{"formula": "FeCo5Li2", "sg": "I4/mmm", "case": "uniaxial ε_[100] = -2.4%, ε⊥ = 0", "xc": "PBEsol", "nearest-neighbor distance averaged over all atoms [angstrom]": 2.365, "shortest Fe–X distance (X in the first shell) [angstrom]": 2.361, "maximum first-shell bond length around iron [angstrom]": 2.400}
{"formula": "V2MoGe2", "sg": "P4/mbm", "case": "+2% equibiaxial strain in (110), other strain components zero", "xc": "r2SCAN", "nearest-neighbor distance averaged over all atoms [angstrom]": 2.535, "shortest Mo–X distance (X in the first shell) [angstrom]": 2.569, "maximum first-shell bond length around molybdenum [angstrom]": 2.600}